First-principles data

formula	case	functional	effective CN of Ge	average bond length l<sub>av</sub> of Ge [Å]	effective CN of Zr	average bond length l<sub>av</sub> of Zr [Å]	effective CN of Sn	average bond length l<sub>av</sub> of Sn [Å]
ZrO<sub>2</sub>, tetragonal, S.G. P42/nmc, cation sites 3.12% Ge and 3.12% Sn	zero pressure, one Zr<sub>30</sub>GeSnO<sub>64</sub> SQS	r2SCAN+rVV10	4.0	1.793	6.6	2.148	5.7	2.068